rearranged form of amorphous Si3N4 with F and NH, recoil ejection of NH from the surface, kick along the outward normal to the group NH as a whole, which has 2 N-Si bonds to the surface and whose N lies 0.68 Å below the highest atom, 1.16 nm² cell at 0 K, one trajectory after a recoil of 8.585 eV
functional: r2SCAN molecular dynamics
remark: a learned potential made the glass
atomic-sphere magnetic moment of the NH group at t = 5.41 fs: 0.00 μB
atomic-sphere magnetic moment of the NH group at t = 12.38 fs: 0.00 μB
atomic-sphere magnetic moment of the NH group at t = 25.77 fs: 1.06 μB
atomic-sphere magnetic moment of the NH group at t = 45.09 fs: 1.16 μB
atomic-sphere magnetic moment of the NH group at t = 74.13 fs: 1.23 μB
atomic-sphere magnetic moment of the NH group at t = 109.61 fs: 1.26 μB